DFT results

formula & symmetry & system & functional & remark & M$_{tot}$ per cell [μ_B] \\
\hline
SrH$_{4}$N$_{2}$ & Fddd & Rb atom occupying a Sr lattice site, on 1 of 4 sublattice sites & DD-RSH-CAM & doubtful & 1 \\